At the r2SCAN and r2SCAN+rVV10 level, Ag2TeSe2S (Cc) shows a largest ωLO among the polar modes of 336 1/cm. At the r²SCAN level, orthorhombic ZnCdMg₁₄O₁₆ (No. 47) shows a largest ωLO among the polar modes of 709 1/cm. At the r2SCAN+U and HSE06 level, Sr2FeGaO5 (Cmc21) shows a largest ωLO among the polar modes of 695 1/cm. At the r²SCAN level, trigonal Ba₂H₃Br (No. 164) shows a largest ωLO among the polar modes of 996 1/cm. According to r²SCAN, LiAlSi2O6·H2O (P1) has a largest ωLO among the polar modes of 3758 1/cm. According to r²SCAN, La4Bi2O9 (P1) has a largest ωLO among the polar modes of 604 1/cm. At the r2SCAN+rVV10 and PBEsol+U level, rhombohedral chromium silicon telluride (No. 148) shows a largest ωLO among the polar modes of 368 1/cm. According to r²SCAN, CsNa2Be6(BO3)5 (C2) has a largest ωLO among the polar modes of 1479 1/cm. According to r2SCAN and PBEsol+U, monoclinic Pt₂PdF₉ (No. 5) has a largest ωLO among the polar modes of 608 1/cm. According to r2SCAN+rVV10 and HSE06, orthorhombic C₂H₈Cl₂MnN₄O₂ (No. 45) has a largest ωLO among the polar modes of 3642 1/cm. At the r²SCAN level, shortite Na₂Ca₂C₃O₉ shows a largest ωLO among the polar modes of 1598 1/cm. According to r²SCAN, trigonal SnBaTeO₆ (No. 163) has a largest ωLO among the polar modes of 692 1/cm. According to r²SCAN, cubic MoAl₆Cd₄O₁₆ (No. 217) (remark: has imaginary modes) has a largest ωLO among the polar modes of 947 1/cm. According to r²SCAN, monoclinic barium trimolybdate (No. 14) has a largest ωLO among the polar modes of 1003 1/cm. At the r2SCAN and r2SCAN+rVV10 level, orthorhombic In₂BaTe₂Se₂ (No. 66) shows a largest ωLO among the polar modes of 220 1/cm. At the r²SCAN level, trigonal Na₂GeTeO₆ (No. 163) shows a largest ωLO among the polar modes of 728 1/cm. At the r²SCAN level, orthorhombic GaLaOSe₂ (No. 29) shows a largest ωLO among the polar modes of 502 1/cm. According to r2SCAN and r2SCAN+rVV10, RbSb2 (C2/m) has a largest ωLO among the polar modes of 186 1/cm. At the r2SCAN and r2SCAN+rVV10 level, triclinic CAs₂O₅ (No. 1) shows a largest ωLO among the polar modes of 1716 1/cm. At the r2SCAN and r2SCAN+rVV10 level, hexagonal aluminum monoselenide (No. 187) shows a largest ωLO among the polar modes of 350 1/cm. At the r2SCAN and HSE06 level, EuSnF7 (P21) shows a largest ωLO among the polar modes of 642 1/cm. According to r2SCAN and PBEsol+U, rhombohedral NH₄MnAs₃S₆ (No. 146) has a largest ωLO among the polar modes of 3395 1/cm. At the r²SCAN level, rhombohedral ZnMg₂TeO₆ (No. 146) shows a largest ωLO among the polar modes of 749 1/cm. According to r²SCAN, orthorhombic Ba₂PO₃N (No. 62) has a largest ωLO among the polar modes of 1110 1/cm. At the r²SCAN level, Sr5Nb4O15 (P-3c1) shows a largest ωLO among the polar modes of 851 1/cm. At the r2SCAN and r2SCAN+rVV10 level, Ca3Se2S (P-3m1) shows a largest ωLO among the polar modes of 318 1/cm. According to r2SCAN and r2SCAN+rVV10, rhombohedral SnP₂S₆ (No. 146) has a largest ωLO among the polar modes of 597 1/cm. At the r²SCAN level, Ba3ZnON2 (P4/mmm) shows a largest ωLO among the polar modes of 719 1/cm. According to r2SCAN and r2SCAN+rVV10, tetragonal AlMg₂AgSe₄ (No. 121) has a largest ωLO among the polar modes of 386 1/cm. At the PBEsol+U level, triclinic NaEu(C₂O₄)(SO₃)·3H₂O (No. 2) shows a largest ωLO among the polar modes of 3544 1/cm. According to r²SCAN, Ba2ZnV2O8 (P21/c) has a largest ωLO among the polar modes of 948 1/cm. According to r2SCAN and r2SCAN+rVV10, ThP2S6 (P42/m) has a largest ωLO among the polar modes of 633 1/cm.